Relaxed structures from a DFT study of interstitial Cu in Ge4SeS3 (P-1)

They can include metastable forms and reference structures, such as a clean host or a free molecule. Learned potentials proposed many of the starting structures, and made any amorphous part.

A periodic cell (CuGe32S24Se8, net moment 1 μB), relaxed in DD-RSH-CAM:
65
Lattice="2.3529 -11.3034 -0.0003 -11.5463 -0.0593 -0.0006 -3.515 2.8268 -10.6645" pbc="T T T"
Ge -6.784 -7.45 -9.365
Ge -1.077 -7.386 -9.381
Ge -2.223 -1.766 -9.394
Ge -8.057 -1.663 -9.388
Ge -4.506 -4.616 -9.319
Ge -11.367 0.93 -9.329
Ge -5.67 1.092 -9.338
Ge -10.422 -5.408 -9.213
S -6.904 -5.022 -9.066
S -4.607 -2.189 -9.077
S -10.415 -1.873 -9.113
S -13.788 0.591 -9.07
S -9.132 -7.896 -9.005
S -3.469 -7.826 -9.031
S -12.821 -5.055 -9.032
S -8.037 0.74 -9.037
S -4.034 -4.984 -6.953
S -10.909 0.639 -6.95
S -5.118 0.644 -7.006
Se -6.339 -7.766 -6.867
Se -0.537 -7.788 -6.9
S -9.769 -5.109 -6.944
Se -7.54 -2.127 -6.91
Se -1.744 -2.116 -6.904
Ge -3.83 -7.387 -6.665
Ge -7.381 -4.667 -6.728
Ge -1.662 -4.645 -6.668
Ge -10.757 -1.79 -6.746
Ge -5.01 -1.758 -6.72
Ge -8.539 1.006 -6.67
Ge -2.741 0.987 -6.711
Ge -9.566 -7.508 -6.622
Ge -7.646 -6.772 -4.061
Ge -9.909 -9.533 -3.954
Ge -4.05 -9.521 -4.021
Ge -1.879 -6.759 -3.982
Ge -5.301 -3.832 -3.973
Ge -8.85 -1.064 -4.009
Ge -3.062 -1.082 -3.959
Ge -11.132 -3.867 -3.947
Se -5.14 -6.385 -3.778
Se -6.318 -0.732 -3.762
S -7.53 -9.153 -3.69
S -1.698 -9.149 -3.653
Se -10.941 -6.403 -3.707
S -8.752 -3.461 -3.705
Se -12.091 -0.761 -3.741
S -2.938 -3.481 -3.637
S -8.151 -6.218 -1.694
S -4.555 -9.195 -1.643
S 1.206 -9.137 -1.573
S -2.285 -6.32 -1.581
S -5.824 -3.472 -1.622
S -0.015 -3.472 -1.572
S -9.225 -0.666 -1.624
S -3.446 -0.662 -1.589
Ge -6.971 -9.57 -1.36
Ge -4.582 -6.832 -1.359
Ge -8.244 -3.785 -1.367
Ge -1.192 -9.55 -1.281
Ge -2.415 -3.872 -1.27
Ge -5.83 -1.066 -1.256
Ge 1.069 -6.725 -1.201
Ge -11.605 -1.105 -1.236
Cu -6.549 -6.356 -0.019

A periodic cell (CuGe32S24Se8, charge -1), relaxed in DD-RSH-CAM with forces of up to 0.11 eV/Å left:
65
Lattice="2.3529 -11.3034 -0.0003 -11.5463 -0.0593 -0.0006 -3.515 2.8268 -10.6645" pbc="T T T"
Cu -10.12 -3.679 -10.6
Ge -12.407 -7.349 -9.368
Ge -2.221 -1.765 -9.388
Ge -8.081 -1.663 -9.409
Ge -6.683 -7.498 -9.317
Ge -10.5 -5.608 -9.252
Ge -4.475 -4.643 -9.306
Ge -11.351 0.909 -9.329
Ge -5.711 1.213 -9.345
S -6.89 -5.064 -9.085
S -12.955 -4.971 -9.101
S -4.601 -2.191 -9.094
S -10.428 -1.888 -9.149
S -13.782 0.604 -9.077
S -9.041 -7.96 -8.952
S -3.606 -7.763 -9.021
S -8.067 0.733 -9.033
S -9.77 -5.19 -6.988
S -5.139 0.666 -7.028
Se -0.519 -7.781 -6.901
S -4.08 -4.972 -6.932
Se -7.554 -2.144 -6.935
Se -1.757 -2.11 -6.905
S -10.909 0.588 -6.948
Se -6.372 -7.772 -6.807
Ge -7.402 -4.705 -6.772
Ge -1.69 -4.658 -6.751
Ge -10.756 -1.839 -6.789
Ge -5.023 -1.742 -6.753
Ge -3.851 -7.395 -6.696
Ge -8.55 0.991 -6.665
Ge -2.763 1 -6.73
Ge -9.536 -7.552 -6.59
Ge -9.917 -9.523 -3.958
Ge -4.04 -9.499 -4.026
Ge -7.646 -6.738 -4.048
Ge -1.882 -6.732 -3.968
Ge -5.287 -3.829 -3.961
Ge -8.848 -1.061 -4.005
Ge -3.054 -1.079 -3.963
Ge -11.118 -3.862 -3.949
Se -6.318 -0.718 -3.761
S -7.531 -9.131 -3.702
S -1.69 -9.128 -3.652
Se -10.935 -6.395 -3.709
Se -5.141 -6.376 -3.743
S -8.738 -3.457 -3.699
Se -12.09 -0.752 -3.749
S -2.926 -3.474 -3.623
S -4.552 -9.185 -1.655
S -8.142 -6.206 -1.67
S 1.212 -9.126 -1.576
S -2.269 -6.318 -1.563
S -5.813 -3.453 -1.61
S 0.002 -3.458 -1.573
S -9.212 -0.651 -1.63
S -3.44 -0.647 -1.59
Ge -6.956 -9.536 -1.384
Ge -8.231 -3.774 -1.353
Ge -1.183 -9.532 -1.271
Ge -4.589 -6.815 -1.297
Ge -5.826 -1.045 -1.253
Ge -10.475 -6.768 -1.19
Ge -2.386 -3.875 -1.249
Ge -11.6 -1.077 -1.224

A periodic cell (CuGe32S24Se8, charge +3), relaxed in DD-RSH-CAM:
65
Lattice="2.3529 -11.3034 -0.0003 -11.5463 -0.0593 -0.0006 -3.515 2.8268 -10.6645" pbc="T T T"
Ge -12.551 -7.504 -9.405
Ge -6.821 -7.441 -9.426
Ge -4.507 -4.611 -9.365
Ge -2.266 -1.738 -9.429
Ge -7.982 -1.779 -9.272
Ge -11.474 0.974 -9.331
Ge -5.669 0.991 -9.342
Ge -10.272 -4.664 -9.24
S -9.178 -7.89 -9.051
S -3.378 -7.883 -9.097
S -13.879 0.6 -9.068
S -8.09 0.598 -9.053
S -12.601 -5.075 -9.025
S -6.846 -5.04 -8.975
S -4.604 -2.228 -9.005
S -10.356 -2.275 -8.862
S -3.922 -5.076 -7.065
Se -6.295 -7.833 -6.974
S -9.685 -5.128 -6.982
S -5.158 0.604 -6.976
Se -0.518 -7.801 -6.915
Se -7.473 -2.211 -6.862
Se -1.798 -2.146 -6.938
S -10.982 0.677 -6.942
Ge -9.55 -7.527 -6.698
Ge -3.775 -7.479 -6.745
Ge -1.583 -4.666 -6.661
Ge -8.584 0.959 -6.669
Ge -2.781 0.964 -6.685
Ge -7.338 -4.724 -6.639
Ge -4.978 -1.777 -6.632
Ge -10.965 -1.636 -6.317
Ge -4.034 -9.577 -4.062
Ge -7.685 -6.782 -4.066
Ge -1.852 -6.811 -4.062
Ge -5.313 -3.861 -4.054
Ge -9.907 -9.484 -3.983
Se -5.16 -6.402 -3.871
Ge -11.193 -3.867 -3.946
Ge -3.146 -1.059 -3.933
Ge -8.874 -1.021 -3.919
Se -12.142 -0.73 -3.763
S -8.834 -3.432 -3.697
Se -6.335 -0.774 -3.691
S -1.693 -9.181 -3.641
S -7.535 -9.133 -3.648
Se -10.952 -6.376 -3.636
S -2.989 -3.468 -3.634
S -2.307 -6.322 -1.661
S -8.139 -6.218 -1.712
S -5.926 -3.533 -1.707
S -4.573 -9.187 -1.646
S 1.209 -9.146 -1.586
S -0.117 -3.472 -1.591
S -9.267 -0.653 -1.552
S -3.445 -0.701 -1.55
Ge -4.541 -6.881 -1.519
Ge -8.348 -3.789 -1.398
Ge -1.176 -9.576 -1.254
Ge -6.994 -9.531 -1.293
Ge -2.496 -3.891 -1.296
Ge -11.652 -1.098 -1.233
Ge -5.817 -1.106 -1.177
Ge -10.43 -6.829 -1.148
Cu -6.173 -5.59 -0.377
